First-principles data

Cu substituting for Al at the Σ5 (310)[001] symmetric tilt grain boundary in L12 Al3Sc (0.95 solutes per nm² of boundary) was studied in r²SCAN, where its min. Cu-Al interatomic distance, d_min equals 2.55 Å, its min. Cu-Sc interatomic distance, d_min equals 3.09 Å and its extra boundary-normal displacement of the grains compared with the clean boundary (positive = expansion) equals -0.05 Å. Cu substituting for Al at the Σ5 (310)[001] symmetric tilt grain boundary in CsCl-type NiAl (1.29 solute atoms per nm²) was studied in r²SCAN, where its min. Cu-Al interatomic distance, d_min equals 2.39 Å, its min. Cu-Ni interatomic distance, d_min equals 2.46 Å and its extra boundary-normal displacement of the grains compared with the clean boundary (positive = expansion) equals -0.03 Å.